Simulation summary

antiperovskite Cr3GaN (Pm-3m, no. 221) / GGA-PBEsol / mean density of states in a window of roughly ±0.2 eV centred on EF 1.002 states/eV per atom / modulus of rigidity (Hill average) 123.4 GPa / Young's modulus E in the Hill approximation 319.9 GPa / elastic stiffness constant C11 514.4 GPa / elastic stiffness constant C12 135.6 GPa / elastic stiffness constant C44 91.97 GPa
Ti4SiGe3Te4 (I-42m, no. 121) / MACE-MPA-0 (machine-learned potential) / ΘD (elastic) 391.7 K